Relaxed structures from a DFT study of interstitial O near the interface of SiO2 on 4H-SiC(11-20)

They can include metastable forms and reference structures, such as a clean host or a free molecule. Learned potentials proposed many of the starting structures, and made any amorphous part.

A periodic cell (C160H8O115Si212, charge -2), relaxed in HSE06:
495
Lattice="10.6618 10.0772 0 -10.6618 10.0772 0 0.455 0.5969 26.1351" pbc="T T T"
C 4.468 7.127 0.544
C -4.257 9.493 0.626
Si -7.884 10.224 0.636
C -7.851 12.148 0.602
C 2.829 12.142 0.617
C 8.071 12.147 0.589
C -2.562 12.169 0.563
Si 4.577 5.248 0.682
C -6.113 7.052 0.666
Si -4.319 7.584 0.672
Si 2.809 10.217 0.655
Si -2.558 10.268 0.744
Si 4.576 15.231 0.737
Si 1.009 2.627 0.799
C 0.924 4.521 0.804
Si -0.756 5.329 0.805
C -0.647 7.204 0.767
C -9.605 9.509 0.764
C 1.066 9.507 0.783
Si 7.916 10.213 0.764
Si 1.028 12.703 0.787
Si 6.295 12.723 0.839
Si -4.339 12.818 0.792
C 0.902 14.598 0.779
Si -0.795 15.432 0.777
C -0.591 17.285 0.785
C -4.332 4.548 0.862
O 7.298 7.196 0.897
Si 1.136 7.66 0.921
C 6.261 9.614 0.854
C -4.341 14.679 0.862
Si 1.172 17.741 0.904
Si -1.666 2.698 2.15
Si 0.094 0.161 2.238
C 3.686 4.569 2.228
C -3.403 7.088 2.243
Si 3.739 7.733 2.193
C -6.998 9.605 2.204
C 3.638 9.618 2.245
Si -5.225 10.215 2.167
Si 5.434 10.216 2.25
Si 3.692 12.734 2.224
Si -6.964 12.759 2.182
Si -1.639 12.788 2.156
C 0.107 2.046 2.287
C -1.645 4.602 2.29
Si -3.421 5.199 2.334
Si 1.913 5.163 2.297
C 7.396 7.063 2.317
Si -6.943 7.699 2.257
Si -1.632 7.755 2.255
C -1.655 9.642 2.252
C 8.999 9.646 2.263
Si 0.123 10.236 2.25
C -5.207 12.1 2.274
C 0.12 12.116 2.28
C 3.667 14.621 2.255
C -1.63 14.663 2.283
Si 1.894 15.232 2.288
Si -3.404 15.263 2.348
Si -1.545 17.853 2.31
C 1.985 7.029 2.377
C 5.43 12.122 2.354
C 1.99 17.103 2.388
C 4.608 7.105 3.749
Si 6.364 7.779 3.729
C -4.313 9.606 3.736
C -7.869 12.139 3.743
C -2.534 12.151 3.739
Si 1.006 2.675 3.802
C -4.319 4.572 3.848
C 1.014 4.557 3.83
Si -0.755 5.202 3.814
Si 4.582 5.207 3.765
C -6.051 7.092 3.788
C -0.749 7.104 3.798
Si -4.287 7.721 3.775
Si 1.038 7.711 3.826
C -9.632 9.607 3.78
C 1.01 9.6 3.796
C 6.329 9.643 3.848
Si -7.867 10.244 3.751
Si 2.785 10.233 3.772
Si -2.543 10.263 3.772
Si 8.101 10.258 3.783
C 2.777 12.129 3.774
C 8.121 12.159 3.751
Si -4.319 12.745 3.795
Si 1.008 12.748 3.809
Si 6.337 12.756 3.825
C -4.321 14.62 3.843
C 1.017 14.628 3.83
Si -0.745 15.282 3.811
Si 4.571 15.268 3.79
C -0.689 17.178 3.841
Si 1.062 17.794 3.846
Si 0.128 0.162 5.314
C 0.125 2.054 5.34
Si -1.652 2.685 5.299
C -1.646 4.575 5.346
C 3.689 4.574 5.315
Si -3.42 5.207 5.35
Si 1.915 5.2 5.338
C -3.407 7.102 5.324
C 7.254 7.101 5.29
Si -6.955 7.72 5.316
Si -1.637 7.728 5.323
Si 3.703 7.725 5.289
C -6.975 9.609 5.299
C -1.656 9.618 5.316
C 3.677 9.613 5.322
C 9.014 9.62 5.325
Si -5.203 10.238 5.289
Si 0.123 10.239 5.322
Si 5.456 10.248 5.345
C -5.205 12.125 5.33
C 0.118 12.13 5.343
Si -6.979 12.761 5.288
Si -1.652 12.767 5.298
Si 3.678 12.756 5.31
C 3.684 14.647 5.332
C -1.646 14.652 5.339
Si -3.423 15.285 5.334
Si 1.914 15.277 5.342
Si -1.634 17.807 5.323
C 1.924 7.094 5.354
C 5.45 12.142 5.366
C 1.942 17.171 5.37
Si 4.58 5.206 6.845
C 4.588 7.099 6.834
Si -4.298 7.725 6.849
Si 6.364 7.727 6.829
C -4.313 9.612 6.84
Si -7.865 10.244 6.835
Si -2.54 10.248 6.845
Si 2.791 10.241 6.848
C -7.869 12.138 6.836
C -2.541 12.14 6.847
Si 1.015 2.684 6.864
C -4.308 4.577 6.885
C 1.024 4.572 6.878
Si -0.75 5.206 6.863
C -6.068 7.099 6.852
C -0.745 7.103 6.862
Si 1.032 7.725 6.868
C -9.64 9.614 6.86
C 1.014 9.613 6.865
C 6.349 9.614 6.881
Si 8.123 10.245 6.852
C 2.786 12.136 6.853
C 8.122 12.141 6.854
Si -4.317 12.763 6.855
Si 1.012 12.761 6.869
Si 6.345 12.764 6.876
C 1.021 14.649 6.879
C -4.309 14.651 6.874
Si -0.753 15.285 6.861
Si 4.58 15.281 6.858
C -0.745 17.18 6.868
Si 1.031 17.802 6.872
C 0.125 2.064 8.413
Si -1.65 2.688 8.387
C -1.639 4.577 8.399
C 3.691 4.574 8.389
Si -3.413 5.209 8.401
Si 1.918 5.206 8.4
C -3.405 7.103 8.388
C 1.924 7.102 8.402
C 7.252 7.102 8.378
Si -6.964 7.724 8.374
Si -1.633 7.729 8.387
Si 3.7 7.724 8.366
C -6.978 9.613 8.379
C -1.65 9.618 8.386
C 3.682 9.613 8.39
C 9.015 9.617 8.394
Si -5.204 10.246 8.374
Si 0.125 10.248 8.393
Si 5.46 10.243 8.398
C -5.206 12.139 8.397
C 0.121 12.141 8.415
C 5.455 12.14 8.416
Si -6.982 12.763 8.37
Si -1.653 12.767 8.385
Si 3.678 12.76 8.381
C -1.642 14.653 8.396
C 3.689 14.65 8.397
Si -3.416 15.286 8.393
Si 1.915 15.283 8.402
C 1.923 17.179 8.405
Si -1.636 17.806 8.389
Si 0.128 20.325 8.392
Si 1.013 2.69 9.949
C -4.3 4.577 9.941
C 1.031 4.577 9.945
Si -0.742 5.21 9.919
Si 4.586 5.205 9.918
C -6.066 7.098 9.9
C -0.734 7.105 9.921
C 4.595 7.098 9.896
Si -4.293 7.728 9.912
Si 1.036 7.73 9.927
Si 6.369 7.728 9.907
C -9.648 9.622 9.935
C -4.316 9.618 9.917
C 1.012 9.622 9.936
C 6.347 9.617 9.935
Si -7.872 10.243 9.911
Si -2.541 10.248 9.914
Si 2.789 10.242 9.918
Si 8.123 10.248 9.921
C -7.876 12.136 9.902
C -2.546 12.143 9.926
C 2.783 12.135 9.912
C 8.118 12.143 9.931
Si -4.32 12.766 9.932
Si 6.343 12.765 9.944
C -4.302 14.653 9.935
C 1.029 14.654 9.944
Si -0.745 15.287 9.918
Si 4.586 15.281 9.924
C -0.736 17.181 9.924
Si 1.034 17.807 9.928
Si 1.011 12.767 9.951
C -3.375 7.107 11.44
C 7.284 7.106 11.437
Si -6.954 7.715 11.42
Si 3.708 7.715 11.42
C -6.983 9.605 11.449
Si -5.22 10.254 11.445
Si -6.995 12.759 11.427
Si 3.666 12.759 11.434
C 0.11 2.083 11.515
Si -1.66 2.693 11.46
C -1.625 4.581 11.454
C 3.698 4.564 11.457
Si -3.401 5.21 11.462
Si 1.932 5.212 11.472
C 1.934 7.106 11.458
Si -1.607 7.738 11.452
C -1.655 9.625 11.45
C 3.678 9.605 11.457
C 9.009 9.624 11.457
Si 0.12 10.261 11.469
Si 5.443 10.254 11.457
C -5.22 12.145 11.476
C 5.442 12.146 11.488
C 0.108 12.16 11.514
Si -1.661 12.771 11.457
C 3.697 14.641 11.46
C -1.628 14.658 11.452
Si -3.404 15.287 11.457
Si 1.931 15.289 11.471
C 1.934 17.183 11.455
Si -1.609 17.814 11.454
Si 0.121 20.338 11.472
C -6.003 7.038 12.888
C 4.654 7.039 12.892
Si -4.272 7.743 12.944
Si 6.387 7.744 12.942
C -7.93 12.114 12.907
C 2.731 12.116 12.914
C -4.28 4.575 13.016
C 1.084 4.625 13.046
Si -0.708 5.236 12.96
Si 4.6 5.162 12.995
C -0.702 7.118 12.995
Si 1.078 7.749 13.003
C -4.355 9.633 12.977
C 0.999 9.625 13.004
C 6.307 9.635 12.988
Si -7.895 10.235 12.977
Si -2.578 10.231 12.976
Si 2.765 10.236 12.984
Si 8.086 10.231 12.984
C -2.58 12.128 12.989
C 8.084 12.128 12.992
Si -4.333 12.767 13.025
Si 6.33 12.769 13.036
C -4.282 14.65 13.012
C 1.082 14.702 13.043
Si 4.601 15.239 12.996
Si -0.71 15.312 12.959
C -0.703 17.194 12.996
Si 1.078 17.825 12.998
C 1.001 19.701 13.007
Si 1.015 2.727 13.062
Si 1.014 12.805 13.06
Si -1.684 2.739 14.432
Si -6.795 7.688 14.379
Si 3.864 7.691 14.386
Si -7.091 12.677 14.423
Si 3.569 12.681 14.43
Si -1.688 12.816 14.432
C -1.622 4.619 14.467
Si -3.373 5.309 14.487
C -3.397 7.17 14.495
C 2.081 7.215 14.523
C 7.265 7.168 14.488
Si -1.637 7.709 14.513
C -6.943 9.529 14.468
C 3.715 9.532 14.478
C -1.675 9.564 14.457
C 8.991 9.562 14.464
Si 0.033 10.226 14.499
Si 10.701 10.218 14.51
C -5.305 12.122 14.548
C -1.625 14.695 14.466
Si -3.375 15.386 14.484
C 2.086 17.287 14.507
Si -1.637 17.783 14.515
C 0.059 2.042 14.598
C 3.728 4.502 14.579
Si 1.997 5.334 14.588
Si -5.216 10.227 14.559
Si 5.444 10.232 14.568
C 0.055 12.123 14.591
C 5.356 12.129 14.562
C 3.727 14.583 14.579
Si 1.995 15.41 14.582
H -2.168 9.938 15.361
H 8.497 9.934 15.369
H -7.779 12.169 15.626
H 2.878 12.175 15.632
O -5.898 7.28 15.719
O 4.765 7.28 15.721
O -4.228 5.018 15.847
O 0.964 5.068 15.814
O -0.957 6.933 15.836
O -7.604 9.488 15.771
O -4.462 9.48 15.816
O 0.561 9.476 15.848
O 3.058 9.489 15.785
O 6.2 9.481 15.819
O -5.175 12.77 15.841
O -4.228 15.093 15.845
O 0.962 15.141 15.808
O -0.958 17.005 15.837
Si -0.641 5.327 15.897
Si 1.785 8.421 15.945
O 5.471 12.78 15.858
Si -0.643 15.398 15.896
Si 1.798 18.481 15.932
O 0.565 19.528 15.855
O 0.319 2.445 15.987
Si -4.365 7.837 15.963
Si 6.3 7.837 15.954
O -2.214 12.432 15.954
O 8.442 12.438 15.951
O 0.324 12.516 15.983
Si -5.664 14.354 15.972
Si 4.99 14.369 15.978
Si -0.997 2.831 16.934
Si -0.988 12.899 16.935
O -1.063 4.45 17.201
O -1.058 14.518 17.201
O 1.655 7.636 17.334
O 1.73 17.643 17.296
O 4.373 4.569 17.413
O -3.729 7.523 17.424
O 6.957 7.519 17.399
O 4.365 14.701 17.413
O -1.034 2.111 18.336
O -1.014 12.178 18.34
Si 1.729 7.813 18.934
Si -3.496 8.142 18.919
Si 7.163 8.122 18.903
Si 1.788 17.851 18.893
O 8.636 8.808 19.01
O -2.046 8.873 18.984
Si -6.106 14.314 18.975
Si 4.558 14.341 18.97
O 5.865 9.078 19.119
O -7.298 8.009 19.175
O 3.305 8.063 19.194
O -4.789 9.091 19.161
O 3.943 12.897 19.235
O 0.684 18.993 19.211
O -6.615 12.831 19.27
O 6.129 14.328 19.318
O 0.628 8.93 19.351
O -4.555 14.398 19.379
O -6.996 10.398 19.619
O 3.722 10.453 19.62
O 3.687 5.261 19.831
O 1.385 6.476 19.782
Si 4.415 9.041 19.839
O 1.446 16.548 19.795
Si -1.351 2.09 19.918
Si -6.247 9.019 19.854
Si -1.358 12.22 19.917
O 3.787 15.393 19.894
Si -0.823 9.227 20.011
Si -0.736 19.251 19.952
O 7.112 7.033 20.07
O -3.479 7.086 20.13
Si 3.283 11.839 20.233
O 7.765 12.497 20.213
O -2.9 12.564 20.184
O 1.741 2.02 20.261
Si -7.341 11.803 20.252
O 1.689 12.064 20.252
O 9.751 10.709 20.374
O -0.985 10.761 20.444
Si 6.873 13.765 20.645
O -0.493 3.171 20.745
Si 2.436 5.692 20.744
O -0.489 13.306 20.726
Si -3.798 13.803 20.683
Si 2.494 15.78 20.777
Si 0.993 2.978 21.325
O -2.92 4.877 21.281
Si 0.991 13.069 21.312
O -0.638 18.45 21.34
O 1.7 4.423 21.39
O -0.918 8.444 21.407
O -6.07 8.648 21.412
O 4.592 8.655 21.386
O 1.76 14.484 21.371
O -2.945 14.982 21.351
Si -3.476 6.356 21.576
Si -3.5 16.482 21.564
O 5.773 13.411 21.749
O -6.894 11.822 21.795
O 3.7 11.942 21.78
O -4.867 13.347 21.779
O 3.016 6.609 21.93
O 3.037 16.686 22.005
O -4.983 6.385 22.169
O 5.66 6.415 22.173
Si -6.245 7.373 22.394
Si 4.377 7.381 22.362
O -2.48 17.217 22.544
Si 5.017 12.302 22.633
O -2.514 6.99 22.701
O 8.298 9.793 22.716
O 5.944 11.01 22.72
Si -5.651 12.294 22.698
Si -1.523 18.496 22.698
O 1.037 2.303 22.798
Si -1.662 8.352 22.835
O 0.994 12.407 22.792
O -4.712 11.047 23.029
O -2.689 9.548 23.151
Si 7.181 10.52 23.653
O -6.268 7.893 23.915
O 4.169 7.897 23.85
O -0.527 8.281 23.987
Si -3.432 10.733 23.968
O -2.488 12.047 23.977
O -6.19 12.972 24.041
O -0.556 18.38 23.994
O -0.735 3.553 24.065
O 7.841 11.941 24.134
O 4.57 12.896 24.057
O -0.594 13.864 24.125
Si 0.805 3.08 24.203
Si 0.879 13.209 24.194
O 2.158 4.005 24.38
O 2.272 14.051 24.352
O -3.09 4.472 24.493
O -3.081 14.527 24.499
O 6.541 9.413 24.593
Si -2.122 3.144 24.834
Si -1.989 13.351 24.809
O 6.965 7.12 24.962
Si 3.596 3.668 25.142
Si 3.681 13.687 25.148
Si 3.812 8.346 25.342
Si -6.704 8.339 25.399
Si -0.373 8.963 25.441
O -4.177 10.457 25.409
O 4.299 5.075 25.54
O -3.213 7.34 25.498
O -6.796 9.975 25.505
O 3.789 9.992 25.464
O 4.342 15.128 25.543
Si -3.003 15.866 25.479
Si -0.421 19.043 25.468
Si -2.89 5.707 25.552
O 0.918 9.974 25.591
O 9.044 10.028 25.605
O -1.552 10.069 25.556
O 0.91 20.026 25.574
O 0.751 2.429 25.681
O -1.272 5.595 25.688
O 2.325 7.745 25.679
O 0.786 12.511 25.653
O -1.37 15.807 25.686
O 2.474 17.816 25.72
H -4.664 12.948 25.777
H 5.963 12.934 25.805
H 1.895 15.583 26.046
H 1.899 5.517 26.066
Si 6.58 8.563 26.056
